Hf6BGe2 [P31m]
functional: optB86b-vdW
electronic DOS in a window of about ±0.4 eV centered on the Fermi energy: 0.695 states/eV per atom

HfTi$_{2}$N$_{2}$(0 1 0) surface [Immm, orthorhombic], d$_{slab}$ = 4.1 Å
functional: r²SCAN
average nearest-neighbor distance: 2.099 Å
film thickness (nucleus to nucleus): 2.320 Å
shortest nearest-neighbor distance: 2.061 Å